Simulation summary

* Zr3PtAl2N (Fd-3m): DFT (PBEsol) mean atomic volume 15.7 Å³/atom
* Sc3MgCO3 (Pm-3m): r2SCAN meta-GGA spectral width of the transparent region above the lowest plasmon frequency 0.10 eV, spectral width of the hyperbolic region 0.00 eV, CIELAB chroma 20, CIELAB L* 38, a* (+ red, − green) 2, b* -20
* Mo2WSnO8 (C2/m): r2SCAN meta-GGA G-modulus 118 GPa, Young's modulus 297 GPa
* (001) Sn2NiLa surface (Cmcm), non-spin-polarized: r2SCAN meta-GGA surface energy γ 0.92 J/m²
* (101) RuVB4 surface (Pmmn): r2SCAN meta-GGA surface energy γ 2.68 J/m²
* Sr3Rh (C2/m): r²SCAN+rVV10 volumetric mass density 3.66 g/cc, cohesive energy of the solid 3.04 eV/atom
* SnGeO4 (I41/a): r2SCAN meta-GGA mean atomic volume 10.3 Å³/atom
* Na4CaFe3P4O16 (P2/m): r²SCAN+U mean atomic volume 11.4 Å³/atom
* Mn2PbSrSi2O9 (Pca21): r²SCAN+U total magnetic moment per atom 0.00 μB per atom
* In3SeS3 (R3m), wavelength: 555, thickness: 200: DFT (PBEsol) b* -9, CIELAB chroma 9, flat-surface solar absorptance 62 %, light transmittance τv of a layer of thickness 200 nm under daylight illumination 5 %, spectral width of the hyperbolic region 0.82 eV, polarization contrast in reflectance at 555 nm 1 points
* epsilon-Ti2N (P42/mnm): r²SCAN, from the optical spectrum free-carrier plasma frequency ωp 3.95 eV
* CoZn2S3 (I-4m2): r²SCAN+rVV10 bulk modulus 80 GPa
* MnB4 (Pnnm): r2SCAN meta-GGA calculated energy gap 0.00 eV
* NbTi2O3 (P-62m): r²SCAN+U volumetric mass density 5.97 g/cc, decomposition energy (negative if stable) 183 meV/atom, total density of states (TDOS) at EF 0.41 per eV per atom
* La7ScMo6O30 (R-3): r²SCAN+U E_form -2.95 eV/atom
* Mo4Ta2C3N3 (Pmm2), spin-orbit: if heavy: Ziman's formula (on r²SCAN's electron-phonon coupling, with PBEsol's spin-orbit correction) temperature coefficient of the phonon-limited resistivity at 300 K (r2SCAN, with any spin-orbit correction) 0.480 % per K
* Y3BiO6 (R-3): HSE06 hybrid DFT calculated smallest direct gap 3.86 eV, calculated Eg^SOC 3.41 eV, volumetric mass density 6.15 g/cc, decomposition energy (negative if stable) 94 meV/atom
* Sn4Ca4Te7Se (P4mm): r2SCAN meta-GGA mean atomic volume 31.9 Å³/atom
* Al22Mn3C14 (P2/c): r2SCAN meta-GGA E_form -0.19 eV/atom
* WCaON2 (P21): r²SCAN with spin-orbit coupling VBM spin splitting (r2SCAN) 8 meV, conduction-band-edge spin splitting calculated with r²SCAN 6 meV, coefficient of the k-linear term in the conduction-band-edge spin splitting calculated with r2SCAN 0.18 eV Å, Rashba contribution to the spin texture at the conduction band edge (r2SCAN) 5 %, single-axis share of the spin texture at the conduction band minimum in r²SCAN 75 %
* InAsSe (Pnma): ensemble Monte Carlo (on r²SCAN's valleys corrected by HSE06) relative decrease in electron velocity between the peak-velocity field and twice that field 20 %, peak drift velocity vp of electrons 1.13 10⁷ cm/s, field required for 90% of maximum electron velocity 21 kV/cm, Monte Carlo electron mobility along the field 670 cm² V⁻¹ s⁻¹, mean electron energy ⟨E⟩ (F = 100 kV/cm) 0.574 eV, average electron transit velocity for the first 50 nm traveled in a 100 kV/cm field 2.20 10⁷ cm/s
* Sr6CaY2O9 (P-31m), spin-orbit: if heavy: phonons alone in r²SCAN, at 300 K ρph(300 K) 31.03 uOhm cm, electron MFP at 300 K (r²SCAN, incl. SOC correction if any) 8.6 nm
* chalcopyrite BeSiP2, temperature: 300, mass of: Si, mass: 72.6: Boltzmann equation in r²SCAN, with Si's mass set to 72.6 r2SCAN Boltzmann-transport lattice thermal conductivity κ_lat at 300 K, averaged over x, y and z, with the mass of one element artificially changed 86.86 W/(m K), largest principal value of the r2SCAN BTE lattice thermal conductivity tensor at 300 K with the mass of one element artificially altered 92.19 W/(m K), κ_lat along the lowest-conductivity axis (T = 300 K, BTE, r²SCAN, mass of one atomic species changed) 84.19 W/(m K), lattice thermal conductivity anisotropy κ_max/κ_min at 300 K with one element's mass changed (BTE, r2SCAN) 1.10, κ_lat (avg., isotopically pure, 300 K, r2SCAN-BTE, mass of one element modified) 93.66 W/(m K), average phonon linewidth-to-frequency ratio at 300 K from the r2SCAN Boltzmann transport equation with the mass of one element modified 0.22 %
* CuCdPtO4 (P2/m): HSE06 hybrid DFT calculated energy gap 1.42 eV